formula & symmetry & system & functional & remark & result & experimental value \\
\hline
orthorhombic NpPt & Cmcm & (001) biaxial strain, ε = +1% & PET-OMat-S (machine-learned potential) & - & strain energy per atom 0.842 meV per atom; avg. in-plane stress (+ = tension) 0.545 GPa & - \\
monoclinic Co$_{2}$NiCu$_{2}$ & C2/m & -2% axial strain in the [010] direction & EAM (force field) & - & average volume per atom 11.2 Å³ per atom & - \\
hexagonal KYbSe$_{2}$ (potassium ytterbium diselenide) & P6$_{3}$/mmc & - & PET-OMat-S (machine-learned potential) & without LO-TO splitting & top zone-centre optical mode 194 cm⁻¹ & - \\
orthorhombic Mn$_{13}$Fe$_{3}$ & Amm2 & (100) biaxial strain, ε = -1.2% & DFT-PBEsol & doubtful & DOS near E$_{F}$ (about ±0.4 eV) 1.230 states/eV per atom; spin polarization around the Fermi energy -9.22 %; maximum atom-resolved spin moment 1.355 μB; strain energy per atom 3.122 meV per atom; avg. in-plane stress (+ = tension) -4.029 GPa & - \\
tetragonal AgPd$_{2}$Zn & P4/mmm & input structure: Cmmm, No. 65 & DFT-PBEsol & doubtful: differences from other cells or methods may come from unequal k-meshes, smearings or other settings & compression modulus 161 GPa & - \\
monoclinic Cd$_{2}$SnS$_{3}$ & C2/c & - & hybrid DFT (HSE06) & doubtful: it includes the strain energy of another functional's geometry & ΔE$_{f}$ -0.55 eV atom⁻¹ & - \\
monoclinic SrMgAg$_{2}$Au$_{3}$ & C2 & - & DFT (r2SCAN) & - & DOS near E$_{F}$ (about ±0.2 eV) 0.313 states/eV per atom; Hill shear modulus 25.68 GPa; Hill-averaged Young's modulus 69.74 GPa; ν (Hill average) 0.358; polycrystalline P-wave velocity 3.293 km/s; polycrystalline shear wave velocity 1.548 km/s & - \\
tetragonal LaLuAl$_{2}$O$_{6}$ & P4/mmm & under an applied pressure of 6 GPa & vdW-DF2 & - & calculated E$_{gap}$ 3.41 eV & - \\
tetragonal PdPtSi$_{2}$ & P4mm & +1% axial strain in the [100] direction & revTPSS & - & DOS near E$_{F}$ (about ±0.2 eV) 0.207 states/eV per atom; average v$_{F}$ 6.925 10⁵ m/s & - \\
RbLiCoSe2 & I-4m2 & - & DFT (LDA) & not the ground state & total magnetic moment per atom 0.50 μB/atom & - \\
trigonal Hf$_{2}$Zr$_{2}$CN$_{3}$ & P3m1 & (0001) biaxial strain, ε = +1.5% & DFT-PBEsol & - & DOS near E$_{F}$ (about ±0.2 eV) 0.255 states/eV per atom; strain energy per atom 9.532 meV per atom; avg. in-plane stress (+ = tension) 8.684 GPa & - \\
TaWB & P4/mbm & - & DFT (LDA) & - & average volume per atom 12.5 Å³ per atom & - \\
FeGa2Al6 & P-62m & spins 120° spiral & DFT-PBEsol & - & DOS near E$_{F}$ (about ±0.4 eV) 0.339 states/eV per atom; maximum atom-resolved spin moment 0.441 μB; energy relative to the FM-initialized state -3.530 meV per Fe atom & - \\
monoclinic Rb$_{2}$PbI$_{4}$ & C2/m & - & PET-OMat-S (machine-learned potential) & - & ΔE$_{f}$ -1.26 eV atom⁻¹ & - \\
monoclinic Mg$_{3}$CdZn$_{2}$Te$_{6}$ & Cm & - & PET-MAD-S 1.6 (machine-learned potential) & - & frequency of the lowest Γ-point optical mode (negative values denote imaginary frequencies) 31.93 cm⁻¹ & - \\
tetragonal Pt$_{4}$S & P-42$_{1}$c & under an applied pressure of 2.5 GPa & DFT-PBEsol & - & DOS near E$_{F}$ (about ±0.2 eV) 0.500 states/eV per atom & - \\
cubic Ti$_{6}$ZnGa & Pm-3 & (001) biaxial strain, ε = +1.5% & DFT (r2SCAN) & - & crystal density 5.339 g/cm³; average nearest-neighbor distance ⟨d$_{NN}$⟩ 2.601 Å; shortest Zn–neighbor distance in the first coordination shell 2.810 Å; distance from Zn to its farthest first-shell neighbor 2.860 Å; strain component in the direction normal to (001) -0.769 % & - \\
triclinic YBrClI & P-1 & -1% axial strain in the [010] direction & DFT (LDA) & doubtful & hole effective mass (harmonic mean over directions) 3.954 m₀ & - \\
tetragonal SrRhHgGa$_{2}$ & P4/mmm & cell parameters taken from SrCoHgGa$_{2}$ & PBEsol+SOC & - & DOS near E$_{F}$ (about ±0.2 eV) 0.506 states/eV per atom & - \\
orthorhombic Mn$_{3}$NP & Cmcm & non-spin-polarized & hybrid DFT (HSE06) & - & DOS near E$_{F}$ (about ±0.4 eV) 0.488 states/eV per atom; ΔE vs. FM start 1804 meV per Mn atom & - \\
rhombohedral Pb$_{5}$Sn$_{2}$Se$_{2}$Te$_{5}$ & R3m & under an applied pressure of 1 GPa & DFT (r2SCAN) & - & average volume per atom 31.9 Å³ per atom & - \\
monoclinic Nb$_{4}$Co$_{3}$Ni$_{3}$Cu$_{2}$ & Pm & - & TASK & - & DOS near E$_{F}$ (about ±0.4 eV) 1.139 states/eV per atom & - \\
hexagonal Ti$_{2}$Se$_{3}$Te & P-6m2 & -1.2% axial strain in the [0001] direction & r²SCAN+D3(BJ) & - & strain averaged over the two transverse directions 0.138 % & - \\
huanzalaite (magnesium tungsten oxide) & - & -1.5% axial strain in the [010] direction & DFT (r2SCAN) & - & strain energy per atom 1.538 meV per atom; uniaxial stress (tension positive) -2.789 GPa & - \\
wurtzite beryllia & - & -1.2% axial strain in the [1-100] direction & hybrid DFT (HSE06) & - & calculated direct gap E$_{g}$,dir 9.690 eV; hole effective mass (harmonic mean over directions) 0.982 m₀; strain energy per atom 1.364 meV per atom; uniaxial stress (tension positive) -5.090 GPa & unstrained BeO (P63mc): band gap = 10.6 eV \\
TaCr6Ge6 & P6/mmm & - & PBEsol+DMFT & - & largest local d moment surviving at long times in the paramagnet 0.436 μB; largest equal-time local magnetic moment of any d shell 1.972 μB; m*/m$_{band}$ 1.397 & - \\
C4H6AuF6N2P & Pa-3 & +1% uniaxial strain along [110] & r²SCAN+D3(BJ) & doubtful: the cell may not be fully relaxed & strain energy per atom -0.043 meV per atom & - \\
monoclinic Co$_{3}$CuNi$_{4}$ & P2/m & - & DFT-PBEsol & - & total magnetic moment per atom 0.92 μB/atom & - \\
cubic CSe$_{2}$ (carbon diselenide) & Pa-3 & - & optB88-vdW & - & hole effective mass (harmonic mean over directions) 1.192 m₀; Hill shear modulus 2.34 GPa; Hill-averaged Young's modulus 6.58 GPa; elastic stiffness constant C$_{11}$ 12.46 GPa; elastic stiffness constant C$_{12}$ 10.98 GPa & - \\
cubic CdSe (cadmium selenide) & Fm-3m & under +5.4% shear between [110] and [001] & AM05 & - & DOS near E$_{F}$ (about ±0.2 eV) 0.288 states/eV per atom; average v$_{F}$ 4.073 10⁵ m/s & - \\
triclinic C$_{18}$H$_{16}$Cl$_{2}$N$_{4}$Pd & P-1 & - & DD-r²SCANH & - & calculated E$_{gap}$ 5.74 eV & - \\
tetragonal La$_{5}$Ag$_{4}$Sn & P4/mmm & - & r²SCAN+SOC & - & DOS near E$_{F}$ (about ±0.2 eV) 0.896 states/eV per atom & - \\